Calculated properties

According to harmonic transition-state theory on optB88-vdW//rev-vdW-DF2, the surface reaction MoO2I2_ads → MoO2I_ads + I_ads on Mo(110) with 10.7 × 10¹⁴ cm⁻² of preadsorbed NH (supercell area of 1.12 nm²) (remark: the same calculation in rev-vdW-DF2 missed its lab check on clean surfaces' barriers; the layer rearranges into a higher form than its reference, and a lower one may exist; may be too fast, as any rise to the separated fragments isn't counted) has a log10 k_fwd (s⁻¹) at 200 °C of 2.4, a log10 k_fwd (s⁻¹) at 300 °C of 4.2, a log10 k_fwd (s⁻¹) at 400 °C of 5.5 and a log10 γ (reaction probability per gas-phase collision with the surface, no blocking by the layer, 300 °C) of 0.0.